Computed values

When substitutional hafnium on the aluminum site complexed with substitutional yttrium on the aluminum site in 2H-AlN (ground-state structure at each charge state q) is calculated with r²SCAN (remark: its two charges lie on unlike sites or axes; not checked against measurements), the (−1/0) CTL above the VBM is 4.55 eV, the d(E_T − E_V)/dp, 0/-1 level is 3 meV/GPa and the d[E_C − ε(0/-1)]/dP is 39 meV/GPa.
We ran r²SCAN with HSE06 band edges + a polaron self-interaction correction on substitutional potassium on the zinc site in ordered ZnSe0.25S0.75 (P-43m) (ordered phase of the alloy) (remark: the host's gap may be too narrow; this method missed its lab check) and found that its (−1/0) CTL above the VBM is 0.79 eV and its (−1/0) CTL below the CBM is 2.25 eV.
When substitutional tantalum on the hafnium site complexed with hydrogen at an interstitial site in ordered Hf0.5Zr0.5O2 (Pc) (μ_tot(q = +1) = 1 μB, μ_tot(q = 0) = 0 μB, q = +1 in a metastable atomic configuration) is calculated with r²SCAN (remark: one charge is never the lowest (negative U); this method missed its lab check), the (0/+1) CTL above the VBM is 2.15 eV and the (0/+1) CTL below the CBM is 2.32 eV.
When substitutional cobalt on the titanium site in rutile TiO2 (P42/mnm) (spin state with total moment 2 μB for defect charge +1 and 1 μB for defect charge 0) is calculated with HSE (remark: one charge is never the lowest (negative U); the same atoms are lower as another defect; depends on the cell's size; the host itself traps this carrier about as well), the (0/+1) CTL above the VBM is 0.49 eV and the (0/+1) CTL below the CBM is 2.93 eV.
We ran dielectric-dependent range-separated hybrid r²SCAN on P_Mo defect in a free-standing 2H-MoS2 monolayer (remark: such values missed their lab check) and found that its (0/+1) CTL above the VBM is 0.61 eV, its (0/+1) CTL below the CBM is 2.14 eV, its (+1/0) transition level referenced to vacuum is -6.05 eV, its (−1/0) CTL above the VBM is 1.52 eV, its (−1/0) CTL below the CBM is 1.23 eV and its (0/-1) transition level referenced to vacuum is -5.14 eV.
We ran r²SCAN on substitutional silver on the titanium site in tetragonal TiSrO3 (I4/mcm) (spin state with total moment 1 μB for defect charge -2 and 0 μB for defect charge -3) (remark: depends on the cell's size; may include a distortion of the host itself; this method missed its lab check) and found that its (−3/−2) CTL above the VBM is 1.65 eV and its (−3/−2) CTL below the CBM is 0.66 eV.
We ran HSE on Pt on Mg's site in MgO (Fm-3m) (net spin 1 μB at charge +1 and 2 μB at charge 0) and found that its (0/+1) CTL above the VBM is 3.31 eV and its (0/+1) CTL below the CBM is 3.23 eV.
When P on N's site in free-standing monolayer ZrNCl (β) is calculated with rev-vdW-DF2 (remark: one charge is never the lowest in HSE06 (negative U); such values missed their lab check), the (+1/+2) CTL above the VBM is 1.11 eV, the (+1/+2) CTL below the CBM is 0.80 eV, the (+2/+1) transition level referenced to vacuum is -5.77 eV, the (0/+1) CTL above the VBM is 0.29 eV, the (0/+1) CTL below the CBM is 1.62 eV and the (+1/0) transition level referenced to vacuum is -6.58 eV.